{"formula": "(0 1 0)-oriented orthorhombic SnAu5Y6 surface", "sg": "Cmmm, orthorhombic", "case": "22.8 Å film", "xc": "PET-OMat-S (machine-learned potential)", "E_surf [J/m²]": 0.87}
{"formula": "rhombohedral Pd4GeSe8", "sg": "R-3m, rhombohedral", "xc": "r2SCAN", "DOS near EF (about ±0.4 eV) [states/eV per atom]": 0.442}
{"formula": "Ru3Al5", "sg": "P4/mmm", "xc": "PBEsol", "volume per atom [Å3/atom]": 13.5}
{"formula": "(10-11)-oriented trigonal Ni2Co7 surface", "sg": "P-31m, trigonal", "case": "9.4 Å film", "xc": "PBEsol", "DOS near EF (about ±0.2 eV) [states/eV per atom]": 1.158, "DOS spin polarization near EF [%]": -73.76, "highest spin moment of any atom [μ_B]": 1.883}
{"formula": "CdZn2STe2", "sg": "P3m1", "xc": "r2SCAN", "formation energy [eV per atom]": -0.66}
{"formula": "(0 1 0)-oriented monoclinic AlAgSr2 surface", "sg": "P21/m, monoclinic", "case": "9.3 Å film", "xc": "r2SCAN", "DOS near EF (about ±0.2 eV) [states/eV per atom]": 0.741}
{"formula": "(0001)-oriented trigonal MnCr2 surface", "sg": "P-3m1, trigonal", "case": "12.2 Å film", "xc": "BLYP", "remark": "doubtful: it includes the strain energy of another functional's geometry", "E_surf [J/m²]": 2.42}
{"formula": "monoclinic Zn2Pb3S5", "sg": "C2/m, monoclinic", "case": "neutral Pb on the Zn site, 30-atom cell, from the pure elements", "xc": "LDA", "remark": "doubtful: it includes the strain energy of another functional's geometry", "formation energy E_f [eV]": -0.30}
{"formula": "orthorhombic Y3GeC", "sg": "Cmcm, orthorhombic", "xc": "HSE06", "remark": "doubtful: it includes the strain energy of another functional's geometry", "formation energy [eV per atom]": -0.67}
{"formula": "cubic InZnScMg", "sg": "F-43m, cubic", "case": "Mg-site Li, 1 in 8", "xc": "r2SCAN+SOC", "DOS near EF (about ±0.4 eV) [states/eV per atom]": 0.335}
{"formula": "Sr2InSn", "sg": "P21/m", "xc": "MACE-MPA-0 (machine-learned potential)", "bulk elastic modulus [GPa]": 27}
{"formula": "Ag2Al2Se3S", "sg": "C2", "xc": "r2SCAN", "conduction-band effective mass [m0]": 0.19}